First-principles data

crystal & space group & case & theory & result \\
\hline
(111)-oriented Ni$_9$Ge surface & #83 & - & r2SCAN & E$_{surf}$ 2.22 J/m^2 \\
LuRu$_2$ & #194 & - & r2SCAN & B$_0$ 189 GPa \\
Fe$_2$NiPdAl$_4$ & #123 & - & r2SCAN+rVV10 & mean atomic volume 12.6 Å³ per atom \\
Mg2Ti2Se5 & P-3 & - & r2SCAN+rVV10 & mean atomic volume 20.7 Å³ per atom \\
Ti$_{12}$Mn$_{12}$N$_5$ & #216 & - & r2SCAN & calculated VBM–CBM gap 0.00 eV \\
MnCrHf4Nb2N6 & P4mm & double counting: following, bands: pbesol, kelvin: 600 & PBEsol+DMFT at 600 K & magnetic-ion contribution to the states at the poorer edge of the DMFT gap (0 if there is no gap or a wide band sets it) 0.00 % \\
Mg$_3$MoN$_4$ & #5 & - & HSE06 & calculated direct band gap 2.68 eV \\
Sr7Al6ZrO18 & R-3 & - & r2SCAN & formation energy -3.27 eV per atom \\
ZnSiO2 & P-6m2 & - & r2SCAN & crystal density 3.40 g/cm^3; energy relative to the most stable decomposition products 36 meV per atom; cohesive energy per atom 5.19 eV per atom; total DOS at the Fermi energy 0.05 per eV per atom \\
CaScCF & #129 & - & r2SCAN & formation energy -1.72 eV per atom \\
AlVO4 & P3121 & - & HSE06 & calculated direct band gap 5.28 eV \\
(001)-oriented Sb$_4$Po$_4$SeS surface & #10 & - & r2SCAN+D4 & E$_{surf}$ 0.16 J/m^2 \\